DFT results

Crystal  Space group  Theory  Calculated band gap [eV]  observed
tetragonal Cu2NiAlS4  I-4, #82  DFT-HSE06  0.16  -
monoclinic AcNbO4  P2/c, #13  DFT-HSE06  5.00  -
AlTe  R-3m  vdW-DF-cx  0.85  -
trigonal Ta3Fe4AlSb2  P3m1, #156  DFT-HSE06  1.26  -
half-Heusler ZrPdSn  -  DFT-HSE06  0.66  -
monoclinic Na2Cd3GeO6  C2/m, #12  DFT-HSE06  2.19  -
ScNiC2  P4/nmm  DFT-r2SCAN  0.00  -
tetragonal germanium disulfide  I-42d, #122  DFT-HSE06  3.69  GeS2 (amorphous, glass): optical gap 3.2 eV (approximate)